Computed values

Formula; Space group; System; Method; Remark; Surface energy [J/m2]
(100) AgCuAl surface; #44; film thickness 9.1 Å; r2SCAN+rVV10; doubtful: it includes the strain energy of another functional's geometry; 1.70
(110) L10 NiFe surface; -; film thickness 10.5 Å; DFT-r2SCAN; doubtful: it includes the strain energy of another functional's geometry; 2.58
(0001) LiAg2 surface; #164; film thickness 20.4 Å; PET-OMat-S (machine-learned potential); -; 0.53
(001) GeSiO4 surface; #113; film thickness 5.6 Å; PBE+D3; doubtful: it includes the strain energy of another functional's geometry; 1.24